DFT results

| compound | space group | method | remark | result |
|---|---|---|---|---|
| InAgPt2 | P4/mmm | PBEsol | - | atomic volume 16.3 Å3/atom |
| Re3SnS6Se2 | P3m1 | SOGGA | doubtful: it includes the strain energy of another functional's geometry | heat of formation -0.19 eV per atom |